Computed values

gaseous Hf(NMe2)2 was studied in PBE0-D3(BJ), where its Hf-N bond length (central atom to ligand) equals 1.986 Å, its intrinsic atomic orbital partial charge on the central hafnium equals 0.54 e and its QTAIM atomic charge q(Hf) at the central atom equals 1.22 e.

Within ωB97X-D3(BJ), the gas-phase reaction Hf(MeCp)2(CH3)2 + SiH3NHSiH3 → Hf(N(SiH3)2)(MeCp)2(CH3) + CH4 (second reactant: a molecular model of an imide bridge; surface modeled: silicon nitride) is found to have a Hf-N distance (new bond, first product) of 2.10 Å, a Mayer bond index for the Hf-N bond formed in the first product of 0.83, a Hirshfeld charge q(Hf) in the first product of 0.57 e, a r(H–C) for the bond formed in the second product of 1.10 Å and a MBO of the newly formed H–C bond in product 2 of 1.00.

gaseous Hf(NMe2)⁺ (singlet, cation of: (dimethylamido)hafnium) was studied in ωB97X-D3(BJ), where its d(Hf–N) equals 1.903 Å.

the fourth intermediate in the aqueous cleavage of the Hf-N bond of Hf(NH2)3-NHHf(NH2)3 (a cluster model of a nitrogen-rich nitride of Hf) by H3PO4 (3 further explicit waters, etchant at 1 mol/L, a path on which the metal first binds the new group; at this point: with the bond whole and a new group other than water on the metal) was studied in B3LYP-D4/C-PCM, where its Hf–N_LG distance (LG: leaving group) equals 2.324 Å.

the second transition state in the aqueous cleavage of the Hf-N bond of Hf(NH2)3-NHHf(NH2)3 (a cluster model of a nitrogen-rich nitride of Hf) by HF2⁻ (3 further explicit waters, etchant at 1 mol/L, a path on which the metal first binds the new group; at this point: Hf-F forms) was studied in B3LYP-D4/C-PCM, where its Hf–N_LG distance (LG: leaving group) equals 2.297 Å, its imaginary-mode frequency νi (magnitude) equals 106 cm⁻¹, its d(Hf–F) of the forming bond equals 2.930 Å and its angle between the incoming and leaving groups at the reaction center equals 62 °.

HfI₄ + SiH₃N(CH₃)₂ → Hf(N(CH₃)₂)I3 + SiH₃I (ligand exchange, gas phase) was studied in ωB97X-D3(BJ), where its Hf-N distance (new bond, first product) equals 1.97 Å, its Mayer bond index for the Hf-N bond formed in the first product equals 1.24, its Hirshfeld charge q(Hf) in the first product equals 0.48 e, its r(Si–I) for the bond formed in the second product equals 2.42 Å, its MBO of the newly formed Si–I bond in product 2 equals 1.14 and its Hirshfeld charge on Si in the second product equals 0.28 e.

Within ωB97X-D3(BJ), the reactant complex of the gas-phase reaction Hf(N(CH3)2)4 + cyclo[NHSiH2NHSiH2] → Hf(cyclo[NSiH2NHSiH2])(N(CH3)2)3 + HN(CH3)2 (singlet; second reactant: a molecular model of a silazane ring of two Si; surface modeled: silicon nitride) is found to have a d(Hf–N) for the bond broken by the reaction of 2.30 Å, a Mayer bond order for the hafnium–nitrogen bond that undergoes cleavage in the reaction of 0.45, a d(H–N) for the bond broken by the reaction of 1.01 Å, a Mayer bond order for the hydrogen–nitrogen bond that undergoes cleavage in the reaction of 0.90, a d(Hf–N) for the bond formed by the reaction of 2.42 Å and a Mayer bond order for the hafnium–nitrogen bond established in the course of the reaction of 0.35.

the transition state of the gas-phase reaction Hf(N(CH3)2)4 + Si(NH2)4 → Hf(NHSi(NH2)3)(N(CH3)2)3 + HN(CH3)2 (singlet path; second reactant: a molecular model of an amino group; surface modeled: silicon nitride) was studied in ωB97X-D3(BJ) (remark: another of the model's groups binds in the highest saddle, which may lie too low), where its breaking Hf–N bond length equals 2.33 Å, its MBO(Hf–N) for the breaking bond equals 0.52, its breaking H–N bond length equals 1.21 Å, its MBO(H–N) for the breaking bond equals 0.52, its bond-forming Hf···N distance equals 2.41 Å and its Mayer bond order of the forming Hf-N bond equals 0.40.